Mo2Ti3Mn (R-3m) by DFT (r2SCAN) → density of states within about 0.2 eV of the Fermi level 0.938 states/eV per atom
AgPt2Zn (I-4m2) by DFT (PBEsol) (remark: without LO-TO splitting) → top optical phonon 193 cm-1
monoclinic Ge2BiSbTe5 (Cm) by DFT (r2SCAN) (remark: doubtful: the gap is so narrow that the bands may be inverted) → mean electron mass 0.10 m_e
monoclinic Mg2Cd2Se3Te (Pm) by SG4 → hole mass (harmonic mean over directions) 0.303 m_e, shear modulus (Hill average) 13.11 GPa, Young's modulus (Hill average) 35.87 GPa, Poisson's ratio (Hill average) 0.369, longitudinal speed of sound in a polycrystal 3.688 km/s
rhombohedral Pt3Se2 (R32) by hybrid DFT (HSE06) → density of states within about 0.2 eV of the Fermi level 0.346 states/eV per atom
CsSiS3 (P-1) by DFT (PBEsol) → energy of formation -0.9 eV/atom
SnGeSi (C2/m), -1.6% biaxial strain in the (100) plane by PET-OMAD-S (machine-learned potential) → volume 25 Å³/atom
orthorhombic TiTaCo2Si2 (Amm2), -3.6% equibiaxial strain in (010) by PET-OMat-S (machine-learned potential) → lowest optical phonon at the zone centre (negative if imaginary) 93.20 cm⁻¹
hexagonal Mg6PtGa2 (P-62m) by optB88-vdW (remark: doubtful: it includes the strain energy of another functional's geometry) → energy of formation -0.4 eV/atom
tetragonal NaAgCdGeSe4 (I-4), under uniaxial strain of -0.5% in the [100] direction by hybrid DFT (HSE06) → lattice constant c 10.79 Å, density 4.729 g/cm³, mean distance to the nearest neighbour 2.506 Å, shortest distance from Cd to its first shell of neighbours 2.664 Å, longest distance from Cd to its first shell of neighbours 2.665 Å, mean transverse strain 0.225 %
monoclinic Cs6H4IBr (C2/m) by DFT (r2SCAN) → mean electronic relative permittivity 2.755, long-wavelength refractive index (mean over directions) 1.660
TlIn4Br5 (Immm) by PET-MAD-S 1.6 (machine-learned potential) → energy of formation -0.9 eV/atom